| Crystal | Space group | Case | Theory | Computed bandgap energy [eV] |
|---|---|---|---|---|
| C6H4F8N2O6 | P-1 | at 1 GPa | HISS | 7.26 |